We ran ωB97M-V//r²SCAN+rVV10 on SiI4 adsorbed at the hydroxylated (001) surface of anatase TiO2, with a terminal OH density of 4.7 nm⁻² (associative (non-dissociative) adsorption at 0.78 nm⁻²) (remark: not checked against measurements; the real surface's reconstruction is left out) and found that its E_ads (negative for stable adsorption) is -0.74 eV.